Computed values

amorphous InGaZnO4 bearing 6.9 OH groups per square nanometer, surface O atom (bonded to Ga, and to Si of the adsorbate; 0.4 Å below the adsorbate-free surface's top heavy atom; one of 2 alike) beside the adsorbed product of the step O-H* + O-Si(SiCl3)Cl2* → (O)2Si(SiCl3)Cl* + HCl (earlier: Si2Cl6 binds at O-H and loses Cl as HCl; SiCl3 = trichlorosilyl), surface concentration Γ = 0.86 nm⁻²; r2SCAN ΔSCF on r2SCAN+rVV10 geometries (remark: its lab check passed, but had no case like this; one small patch, and a learned potential made the glass; the surface is metastable, as it has a lower form; the product may have lower forms); binding energy Eb of the oxygen 1s level with respect to the vacuum level of the surface without adsorbates (calibrated to one measured line): 535.98 eV; O 1s core-level shift with respect to the substrate line: 1.44 eV; initial-state contribution to the substrate-referenced oxygen 1s binding-energy shift: 0.51 eV; final-state (screening) contribution to the O 1s binding energy shift from the substrate line: 0.93 eV
beta-N4Si3 (space group P6_3/m), Ta-for-Si substitution (Ta_Si), +1 charge state, 1 × 10²⁰ defects per cm³, excluding scattering by free carriers, isotropic average; HSE06 (partly with r2SCAN force constants) + T-matrix and Boltzmann transport (remark: the same calculation in r2SCAN missed its lab check on dopants that give free carriers; the defect's scattering is probably a little low; this method makes the pure crystal's conductivity far too high; a defect's relative effect may be much too large); suppression of the phonon thermal conductivity at 300 K: 71 %
bare Mo(110), bis(tert-butylimido)bis(dimethylamido)molybdenum adsorbed on a full inhibitor layer of aniline (bound by aniline → C6H6N* + ½ H2; 2.6 per nm²), 1.54 nm² cell, gas at 10 Pa; transition-state theory on rev-vdW-DF2//r2SCAN+rVV10 (remark: not checked against measurements; with estimated vibrations); log10 of the equilibrium site occupancy (fraction of sites) by the intact molecule at 250 °C, neglecting reactions: -9.3
methylated amorphous SiO2 (a model of SiOCH), with 2.8 Si-CH3 and 1.4 OH per nm², reaction O-[C5H13O2Si]* + MoO2Cl2 → O-MoO2Cl* + [C5H13O2Si]Cl at a full inhibitor layer of trimethoxy(propyl)silane (bound by Si(nPr)(OMe)3 + H* → SiC5H13O2* + CH4O; 0.7 per nm²), 1.45 nm² cell; rev-vdW-DF2//r2SCAN+rVV10 (remark: not checked against measurements; one patch of a glass that a learned potential made; the slab may have a lower form); ETS relative to the separated reactants: 0.91 eV; reaction barrier from the adsorbed state: 1.34 eV; final-state energy with products adsorbed, relative to reactants at infinite separation: 0.01 eV; ΔE_rxn (separated reactants → separated products): 0.63 eV